acid–base equilibrium C5H8NO4⁻ ⇌ H⁺ + C5H7NO4²⁻ in aqueous medium, ligand, in any protonation state: L-glutamate by r2SCAN-D4/SMD//B3LYP-D4 with 12 explicit outer waters (remark: the method's mean absolute error on like measurements is 2.0 log units) → −log₁₀ Ka (T = 25 °C) 9.3
Si-terminated bare CoSi2(111) surface (outermost trilayer Si-Co-Si), C atom (bonded to H and 2 C; one of 5 alike) of intact adsorbed aniline, adsorbed at an areal density of 0.91/nm² by r2SCAN+rVV10 → d(C–H) 1.08 Å, C–C bond length 1.39 Å, z − z(top heavy atom of the adsorbate-free surface) 3.6 Å
SiO2 [P3121], α-quartz structure, in uniaxial strain normal to (11-20), lateral lattice held by DFT (r2SCAN) → lowest vibrational frequency of a small supercell strained 30% in tension (rigid translations removed, imaginary shown as negative) 2.77 THz
polar o-phase (Pca21) Hf0.5Zr0.5O2 (100) film with 6 layers of metal ions and vacuum on both sides, alternating hafnium and zirconium planes, polar along c, strained +1.5% in both in-plane directions, both faces bare by one-shot HSE06 on r2SCAN+rVV10 orbitals and geometries (remark: not checked against measurements; it may have no barrier to the lower form; only metastable) → surface energy (mean of both faces, relative to the equally strained crystal) 1.44 J/m^2, energy relative to the unstrained bulk monoclinic (P21/c) phase 482.3 meV per cation